Calculated properties

Calculations on Sb incorporated on the Ir sublattice (Sb$_{\mathrm{Ir}}$) in IrAl$_{3}$ (space group P6$_{3}$/mmc) (12.5% Sb) with DFT-PBEsol yield an average distance from the impurity site to the 11 nearest atoms of 2.963 angstrom and a change in average atomic volume of 4.252 %.